Computed values

RPBE//r²SCAN+rVV10 gives the reaction Si-H* + SiH3(NSi2H6) → Si-NSi2H6* + SiH4 (ligand's swap with surface hydrogen) on Si(100)-2×1 fully terminated by H–Si–Si–H dimers (computational cell spanning 1.18 nm^2) (remark: not checked against measurements) a reactant adsorption energy (negative if bound) of 0.36 eV, an energy of the separated products relative to the separated reactants of 0.48 eV, a ΔE (separated reactants → adsorbed products, before desorption) of 0.70 eV and a ΔE_des (gaseous product) of -0.22 eV.
r²SCAN+rVV10 gives (cyclopentadienyl)tris(dimethylamido)hafnium adsorbed on a full inhibitor layer of 1,3-dimethylimidazol-2-ylidene (bound by IMe → C5H7N2* + ½ H2; 3.4 per nm²) on bare Cu(111) (1.48 nm² cell) a closest-contact distance r_min from adsorbate H to inhibitor H of 2.18 Å, a vertical position of the precursor's Hf atom relative to the topmost non-hydrogen atom of the unperturbed layer, positive above of 3.1 Å and a sum of the Bader net atomic charges over the adsorbed molecule of -0.01 e.
r²SCAN gives a vacancy of O next to interstitial H in InGaZnO4 [P2/m] (with its cations ordered, on the O site with 1 Ga + 3 In neighbours at a mean 2.15 Å, net spin 0 μB at charge +3 and 1 μB at charge +2, in a metastable form at charge +2) (remark: one charge is never the lowest (negative U); the pair isn't bound at some charges; this method missed its lab check) an ε(3+/2+) − Ev of 1.57 eV and an Ec − ε(3+/2+) of 0.22 eV.
r²SCAN+rVV10 predicts that the reaction O-H* + Ru(C6H6)(chd) → O-Ru(C6H6)(chd·H)* (Ru(C6H6)(chd) = (benzene)(1,3-cyclohexadiene)ruthenium) on amorphous Al₂O₃ film surface with an areal OH density of 7.2/nm² (1.11 nm² periodic slab model) (remark: this method missed its lab check on barriers; a lower path may exist; includes a surface proton's move; one patch of a glass that a learned potential made; other bonds change too; the slab has a lower form) has an activation barrier from the adsorbed state of 0.83 eV.
r²SCAN with HSE06 band edges predicts that Ca replacing Al (Ca_{Al}) in wurtzite aluminium nitride [P6₃mc, hexagonal] (growth conditions chosen to minimise the dopant's formation energy, chemical potentials of -1.15 eV (Ca) and -2.23 eV (Al) referenced to the elements) (remark: not converged with the cell's size; not checked against measurements) has a formation energy at the VBM for charge state -1 of 4.80 eV and a formation energy with the Fermi level at midgap of 2.00 eV.
r²SCAN molecular dynamics gives one impact of a neutral 25 eV Ar atom on amorphous SiO₂ slab bearing 1.4 free OH groups per square nanometer (incident along the normal, aimed at a point 0.1 Å from the middle of the widest gap between the top atoms, on a line that passes 0.78 Å from O 3.4 Å below the top and 1.48 Å from Si 3.7 Å below the top, slab at 0 K) (remark: not checked against measurements; the total energy wasn't well conserved; one trajectory, not a mean; a learned potential made the glass) a final translational energy E_f of scattered Ar of 3.84 eV and a final-to-initial energy ratio of scattered Ar of 15.4 %.
DD-r²SCAN predicts that vanadium (V, which isn't a vacancy) on Si's site in beta-Si3N4 [P63/m] (in its lowest form at each charge) (remark: the supercell may bias an open shell's anisotropy; not checked against measurements) has a gradient of formation energy against tensile biaxial strain, (001) plane, charge -1, p-type limit (EF at VBM) of -179 meV/%, a lowest slope of formation energy vs. tensile strain among defect orientations, uniaxial stress along [100], charge -1, Fermi level at the valence band maximum of -100 meV/% and a max ∂E_form/∂ε for [100] uniaxial stress, tension positive, maximum taken over orientations, charge state q = -1, εF = VBM of -19 meV/%.
HSE06 ΔSCF on r²SCAN+rVV10 geometries gives a surface Hf atom (bonded to 6 O, and to F of the adsorbate; 3.1 Å below the adsorbate-free surface's top heavy atom) beside intact adsorbed SiF4 on am-HfO₂ with a surface OH concentration of 6.7 per nm² (areal coverage of 0.84 per square nanometer) (remark: its lab check passed, but had no case like this; one small patch, and a learned potential made the glass; less sure for a transition metal in a compound) a hafnium 4f7/2 core-electron binding energy shift (ΔCEBE) from the same level in the substrate of 0.77 eV.
r²SCAN+rVV10 predicts that tricarbonyl(cycloheptatriene)molybdenum adsorbed on a full inhibitor layer of acetylacetone (enol) (bound by Hacac → C5H7O2* + ½ H2; 2.7 per nm²), less one molecule per cell, on bare W(110) (1.48 nm² cell) (remark: not checked against measurements) has a molecular E_ads, negative for exothermic adsorption of -4.14 eV.
harmonic transition-state theory on optB88-vdW//rev-vdW-DF2 predicts that the reaction CHC* → C2* + H* on Mo(321) (remark: the same calculation in rev-vdW-DF2 missed its lab check on barriers) has a log10 of the forward rate coefficient in s⁻¹ at 200 °C of 6.2, a log10 of the forward rate coefficient in s⁻¹ at 300 °C of 7.5, a log10 of the forward rate coefficient in s⁻¹ at 400 °C of 8.3 and a log10 of the reverse reaction rate per site in s⁻¹ at unit coverages and 300 °C of 4.3.
PBEsol on rescaled r²SCAN geometries predicts that mode I cleavage on (211) in BaF₂ (barium difluoride) [Fm3̄m, cubic] (fluorite structure, cleaved between atomic layers 1.26 Å apart, both surfaces terminated by Ba and F) (remark: not checked against measurements) has a relaxed cleavage energy (sum over both faces, 1×1 cell) of 0.951 J m-2, a rigid W_sep (both faces together, unrelaxed) of 1.825 J m-2 and a maximum traction under rigid separation (estimated at the r2SCAN peak-traction opening) of 8.84 GPa.
a mean-field microkinetic model on RPBE//rev-vdW-DF2 (worse than guessing on published processes) predicts that thermal Ru ALD (precursor: Ru(acac)2(CO)₂, reactant: H₂O, substrate: Ru(101̄5)) (doses: 10 Pa for 2 s then 100 Pa for 10 s, with 5 s purges, acac: acetylacetonate) (remark: this model missed its lab check; every site acts as a step edge in the model; the precursor already loosens a ligand as it lands; the model has no sink for the precursor's carbon, so any that stays limits growth; no growth of Ru; that may be false, as this functional puts deposition too far uphill) has a net Ru gain per ALD cycle at a substrate temperature of 100 °C of 0.00 atoms/nm², a net Ru gain per ALD cycle at a substrate temperature of 200 °C of 0.00 atoms/nm², a net Ru gain per ALD cycle at a substrate temperature of 300 °C of 0.00 atoms/nm² and a net Ru gain per ALD cycle at a substrate temperature of 400 °C of 0.00 atoms/nm².
GGA-PBEsol predicts that interstitial F at the Σ11 (113)[1-10] symmetric tilt grain boundary in fluorite NiSi2 (one solute atom per 0.72 nm²) (remark: not checked against measurements) has a segregation energy of the most favorable segregation site, with respect to an interstitial site in bulk NiSi₂ (negative for binding) of -1.95 eV.
r²SCAN+rVV10//rev-vdW-DF2 gives the reaction Mo((CH3)3CN)2(NH)* → Mo((CH3)3CN)2N* + H* on Mo/N-terminated β-Mo2N(001) (remark: this method puts whole depositions too far uphill; the program warned about an electronic state) a reaction energy for separately adsorbed reactants and products of 0.24 eV.
harmonic transition-state theory on optB88-vdW//rev-vdW-DF2 predicts that AlH₂Cl_ads → AlH₂_ads + Cl_ads on aluminum-terminated Al₃Ta(110) (remark: the same calculation in rev-vdW-DF2 missed its lab check on barriers) has a log10 of the forward rate coefficient in s⁻¹ at 200 °C of 7.3, a log10 of the forward rate coefficient in s⁻¹ at 300 °C of 8.3, a log10 of the forward rate coefficient in s⁻¹ at 400 °C of 9.0, a log10 of the reverse reaction rate per site in s⁻¹ at unit coverages and 300 °C of 12.4 and a log10 of the fraction of gas-phase collisions with the surface that lead to reaction at 300 °C of 0.0.
ωB97M-V/C-PCM//B3LYP-D4 gives the aqueous cleavage of the Si-O bond of Si(OH)-O at a corner of the cube Si8O12, whose other corners bear H (a cluster model of SiO2) by H3PO4 (3 additional explicit water molecules, 1 M etchant, associative mechanism) (remark: this method missed its lab check) a Gibbs free energy of the reactant complex relative to the separated reactants at 25 °C of 23.9 kJ/mol, a free energy of the Si–O bond-forming transition state TS1 relative to the isolated reactants at 25 °C of 57.8 kJ/mol, a ΔG(separated reactants → intermediate adduct) at 25 °C of 54.8 kJ/mol, a free energy of the second transition state (Si–O bond breaking and 2 hydrogen transfers) with respect to the isolated reactants at 25 °C of 83.8 kJ/mol and a G(product complex) − G(separated reactants) at 25 °C of 40.4 kJ/mol.
B2GP-PLYP-D3(BJ)//ωB97X-D3(BJ) gives SO₃ → SO₂ + O (gas phase) (remark: not checked against measurements) a BDE(0 K) of 3.38 eV.
LDA gives multilayer WS₂ with 6 layers in AbA–BcB–AbA–BcB–AbA–BcB registry (sites labeled bottom to top, uppercase for anions and lowercase for cations) (remark: not checked against measurements; the LDA lacks long-range dispersion) a per-interface interlayer cohesive energy of 12.09 meV/Å².